{"compound": "CuPtF6", "space_group": "P-1", "method": "r²SCAN+U", "ρ_calc [g cm⁻³]": 6.40, "E_compound − E_competing phases [meV atom⁻¹]": -64}
{"compound": "CsSn6Te8(0001) surface", "space_group": "P-3", "method": "r²SCAN+rVV10", "work function φ [eV]": 4.76}
{"compound": "Ca5Au3", "space_group": "I4/mcm", "method": "r2SCAN", "bulk modulus B_0 [GPa]": 42}
{"compound": "Zr3Al2O", "space_group": "P4/mbm", "method": "r2SCAN", "formation energy [eV atom⁻¹]": -1.15}